| formula | theory | remark | ε(0) |
|---|---|---|---|
| amorphous B0.53Mg0.47O0.742N0.349 | DFT-r2SCAN | a learned potential made the glass | 8.04 |
| amorphous 51SiO2-49CaO (mol%) | DFT-r2SCAN | a learned potential made the glass | 8.44 |
| amorphous 86.4SiO2·13.6Al2O3 | DFT-r2SCAN | a learned potential made the glass | 4.27 |
| amorphous 65.5HfO2-21.2Al2O3-13.3BaO (mol%) | DFT-r2SCAN | a learned potential made the glass | 14.5 |
| amorphous Si0.64Al0.36O0.642N0.785 | DFT-r2SCAN | a learned potential made the glass | 8.31 |
| amorphous Al0.95La0.05O0.6N0.6 | DFT-r2SCAN | a learned potential made the glass | 10.8 |
| amorphous B63H27Si10 at 2.203 g/cm³ | DFT-r2SCAN | a learned potential made the glass | 13.6 |
| amorphous 37.9Al2O3-35.9CaO-26.2SiO2 (mol%) | DFT-r2SCAN | a learned potential made the glass | 8.67 |
| amorphous 26.5In2O3·25Ga2O3·48.5ZnO | DFT-r2SCAN | a learned potential made the glass | 13.9 |
| amorphous La65Hf35 oxynitride with 22% N | DFT-r2SCAN | a learned potential made the glass | 26.7 |
| amorphous Si0.62Al0.38O1.272N0.359 | DFT-r2SCAN | a learned potential made the glass | 6.39 |
| amorphous 58SiO2-42CaO (mol%) | DFT-r2SCAN | a learned potential made the glass | 7.75 |